crystal & space group & theory & Bader volume averaged over Ni sites [Å³] & Bader volume averaged over O sites [Å³] \\
\hline
hexagonal nickel(IV) oxide & P6$_3$mc, no. 186 & r2SCAN+U+rVV10 & 6.7 & 11.1 \\